We ran PET-MAD-S 1.6 (machine-learned potential) on Mo13 V3 (Amm2, #38) and found that its formation energy is -0.09 eV/atom. When Fe1 Ni1 Pt2 (P4/mmm, #123) is calculated with PET-OMat-S (machine-learned potential), the formation energy is -0.18 eV/atom. We ran r2SCAN on LaLuCu2O4 (P-3m1) and found that its formation energy is -2.52 eV/atom. When Br4 Cl2 Ta1 Tl2 (C2/m, #12) is calculated with MACE-MPA-0 (machine-learned potential), the formation energy is -1.15 eV/atom. When Pb2 S1 Te1 (Cmmm, #65) is calculated with PBEsol (remark: doubtful: it relaxed to a cell whose proportions differ from the given one's by over 8%), the formation energy is -0.44 eV/atom. When F6 Mn1 Tl2 (P3̄m1, #164) is calculated with TM, the formation energy is -2.30 eV/atom. We ran PBEsol on Mg2PbSnS4 (P2/m) and found that its formation energy is -0.93 eV/atom. When Fe1 Ge4 Sc2 Sn2 (I4/mmm, #139) is calculated with PBEsol, the formation energy is -0.34 eV/atom.